[r²SCAN] AgPdSe3 (space group C2/m): ε′(633 nm) = -2.3, Im(ε) at 633 nm = 14
[r²SCAN] gadolinium vanadate (space group I41/a): ratio of bulk to shear moduli (K/G) = 2.47, longitudinal speed of sound = 6.14 km/s, shear sound velocity = 3.15 km/s, mean sound velocity v_m = 3.53 km/s, Debye temperature T_D = 456 K, κ_ph,min = 1.3 W m⁻¹ K⁻¹
[r²SCAN] YUPu2N4 (space group P2/m): V/N = 15.0 Å^3/atom
[r²SCAN] Y3PdAu2 (space group P4/mmm): resistivity–mean free path product along the worst axis = 13.2 ×10⁻¹⁶ Ω m²
[r²SCAN] Ca8Ga2Al (space group Immm): Fermi-level DOS projected onto Ca 3d orbitals (per eV per Ca atom) = 0.27, Fermi-level DOS projected onto Ga 4s orbitals (per eV per Ga atom) = 0.003, Fermi-level DOS projected onto Ga 4p orbitals (per eV per Ga atom) = 0.16, Fermi-level DOS projected onto Al 3p orbitals (per eV per Al atom) = 0.18
[r²SCAN] La3Y2Ga3O12 (space group Ia-3d): electron band mass = 0.48 mₑ
[r²SCAN] Ge2Mg3Sr (space group C2/m): Fermi-level DOS projected onto Sr 4d orbitals (per eV per Sr atom) = 0.25, Fermi-level DOS projected onto Ge 4s orbitals (per eV per Ge atom) = 0.012, Fermi-level DOS projected onto Ge 4p orbitals (per eV per Ge atom) = 0.60
[r²SCAN] BaBrF5Pb2 (space group P4/nmm): ratio of bulk to shear moduli (K/G) = 2.58, longitudinal speed of sound = 3.01 km/s, shear sound velocity = 1.52 km/s, mean sound velocity v_m = 1.71 km/s, Debye temperature T_D = 190 K, κ_ph,min = 0.47 W m⁻¹ K⁻¹